We ran DFT (PBEsol) on YInGe₂O₇ in C2, monoclinic (remark: doubtful: the cell and its end members may not have kept one structure) and found that its ΔE_mix vs. C2/m In₂Ge₂O₇ and C2/m Y₂Ge₂O₇ is -2.278 meV atom⁻¹.